We ran RPBE//r²SCAN+rVV10 on the etch step *Zr + *OH + HBr(g) → *Zr-Br + H2O(g) (HBr turning OH into H2O) on hydroxylated monoclinic ZrO2(-111), with 2.3 terminal OH, 2.3 bridging OH and 2.3 H2O per nm² (1.33 nm² cell) (remark: not checked against measurements) and found that its reaction energy from separated reactants to separated products is -0.54 eV, its reaction energy before product desorption (relative to isolated reactants) is -0.94 eV and its desorption energy of the gas-phase product is 0.40 eV.

When N2H4(a) → NH2NH(a) + H(a) on the Ru(0001) surface with a preadsorbed oxygen density of 11.8 atoms/nm² (1.02 nm² cell) is calculated with RPBE//rev-vdW-DF2 (remark: not checked against measurements), the reaction energy relative to isolated adsorbed species, without coadsorbate interactions is 0.45 eV.